DFT results

Q: What does HSE06 give for N on O's site next to a vacancy of O in MgO (Fm-3m)?
A: The total magnetic moment in charge state +2 is 1 μB, the total magnetic moment in charge state +1 is 0 μB, the total magnetic moment in charge state 0 is 1 μB and the total magnetic moment in charge state -1 is 0 μB.

Q: What does HSE06 give for a strontium–lanthanum defect pair (Sr(Hf)–La(Hf)) in polar orthorhombic hafnium(IV) oxide (Pca2₁, No. 29)?
A: The total magnetic moment in charge state -1 is 0 μB.

Task: estimate the HSE06 result for a vacancy–hafnium defect pair (Vac(O)–Hf(Al)) in alpha-aluminum(III) oxide (R3̄c, No. 167).
Answer: total magnetic moment in charge state +3 0 μB, total magnetic moment in charge state +2 1 μB, total magnetic moment in charge state +1 0 μB, total magnetic moment in charge state 0 1 μB, total magnetic moment in charge state -2 1 μB and total magnetic moment in charge state -3 0 μB

Task: estimate the HSE06 result for a chlorine–arsenic defect pair (Cl(C)–As(Si)) in 4H-carborundum (P6₃mc, No. 186) (remark: As_Si–Cl_C(+4) may not be converged).
Answer: total magnetic moment in charge state +4 0 μB

Task: estimate the HSE06 result for an oxygen–vacancy defect pair (Oᵢ–Vac(Si)) in beta-trisilicon tetranitride (remark: the host may rearrange around v_Si–O_i(-5); v_Si–O_i(-5) may not be converged; v_Si–O_i can rearrange into a lower defect).
Answer: total magnetic moment in charge state -5 1 μB

Q: What does HSE06 give for a beryllium–aluminum defect pair (Beᵢ–Al(Ga)) in hexagonal gallium mononitride?
A: The total magnetic moment in charge state +2 is 0 μB.

Task: estimate the HSE06 result for a fluorine–fluorine defect pair (F(O)–F(O)) in bixbyite diindium trioxide.
Answer: total magnetic moment in charge state +2 0 μB

Q: What does HSE06 give for B on Si's site next to interstitial F in diamond cubic Si (Fd-3m)?
A: The total magnetic moment in charge state 0 is 0 μB.

Q: What does HSE06 give for a fluorine–gallium defect pair (Fᵢ–Ga(Si)) in zinc-blende SiGe (F4̄3m, No. 216) (an ordered alloy) (remark: Ga_Si–F_i(0) can rearrange into a lower defect; Ga_Si–F_i can rearrange into a lower defect)?
A: The total magnetic moment in charge state 0 is 0 μB.

Q: What does HSE06 give for a hydrogen–magnesium defect pair (Hᵢ–Mg(B)) in h-boron nitride (P6₃/mmc, No. 194)?
A: The total magnetic moment in charge state +1 is 1 μB, the total magnetic moment in charge state 0 is 0 μB and the total magnetic moment in charge state -2 is 0 μB.

Q: What does HSE06 give for a vacancy–vacancy defect pair (Vac(O)–Vac(O)) in alpha-tin(II) oxide (P4/nmm, No. 129)?
A: The total magnetic moment in charge state +2 is 0 μB and the total magnetic moment in charge state 0 is 0 μB.

Task: estimate the HSE06 result for a zinc–phosphorus defect pair (Zn(In)–P(In)) in cubic indium monophosphide (F4̄3m, No. 216).
Answer: total magnetic moment in charge state +1 0 μB, total magnetic moment in charge state 0 1 μB and total magnetic moment in charge state -1 0 μB